Within PW91, MgO is found to have a compression modulus of 152 GPa. In experiments on it, the bulk modulus is 160 GPa (periclase, single crystal, 298 K, adiabatic).
Sb incorporated on the Nb sublattice in HfNbO4 (P-4m2, no. 115) (site fraction 1/4) was studied in GGA-PBE (remark: doubtful), where its DOS within ~0.4 eV of EF equals 0.296 states/eV per atom.
The (010) surface of orthorhombic NiGe (Pnma) (5.2 Å film) was studied in r²SCAN, where its DOS within ~0.4 eV of EF equals 0.542 states/eV per atom.
the (1 0 0) Ba4Sr surface (I4/m, no. 87) (thickness t = 5.4 Å) was studied in GGA-PBEsol, where its average distance from each atom to its closest neighbor equals 4.271 Å, its film thickness t from the outermost nuclear positions equals 3.446 Å and its minimum nearest-neighbour distance equals 4.259 Å.